Calculated properties

* FeCo3 (P-6m2): DFT (r2SCAN) net spin moment 2.02 μ_B/atom
* zinc-blende boron monoarsenide, +1% biaxial strain in the (001) plane: PBE+D3 mean electronic dielectric constant ε$_∞$ 9.929